Calculated properties

* Si6H16O4P2 (space group P-1): DFT (LDA) mean electron mass 0.64 electron masses
* TiZr3Pb4O12 (space group P4/mmm), at 2 gigapascals: AM05 mean electron mass 0.78 electron masses
* Ca2AuO2Cl (space group R-3m), +2% biaxial strain in the (0001) plane, other dimensions held: DFT-PBEsol mean electron mass 0.57 electron masses
* Ag2BeF4 (space group I-42m): DFT-PBEsol mean electron mass 0.55 electron masses